InGaNBi (Pm); PET-OMat-S (machine-learned potential) (remark: without LO-TO splitting); highest-frequency Γ mode without LO–TO splitting 555 cm-1